Na2ZnSnSe3S (Cm, No. 8) | PBEsol (remark: doubtful) | mean electronic relative permittivity 5.582 | long-wavelength refractive index (mean over directions) 2.363
Rh4Zn3Al (I4/mmm) | PBEsol | density of states within about 0.2 eV of the Fermi level 0.412 states/eV per atom | shear modulus (Hill average) 95.82 GPa | Young's modulus (Hill average) 248.7 GPa | elastic constant C11 348.9 GPa | elastic constant C12 105.8 GPa | elastic constant C13 159.6 GPa
TiSi2C3 (P3m1, No. 156), -2% uniaxial strain along [0001] | GW (G0W0 from r²SCAN) | calculated smallest direct gap 2.060 eV
RhCo7 (Fm-3m, No. 225) | HSE06 (remark: doubtful: the run may have ended in a false, metastable or unconverged electronic or spin state; without LO-TO splitting) | top optical phonon 312 cm⁻¹
TiSiO4 (F-43m, No. 216) | rigid-ion Morse (force field) | volume 20.0 Å³ per atom
NaYSe2 (P-3m1, No. 164) | TASK | calculated smallest direct gap 3.846 eV
In6TeS5 (Cm, No. 8) | PET-OMAD-S+D3(BJ) (machine-learned potential) | bulk modulus 32 GPa
SrNbNO2 (I4cm, No. 108) | HSE06 | lattice constant a 5.561 Å | lattice constant c 8.641 Å | density 5.631 g/cm³ | mean distance to the nearest neighbour 2.037 Å | shortest distance from Nb to its first shell of neighbours 1.805 Å | longest distance from Nb to its first shell of neighbours 2.020 Å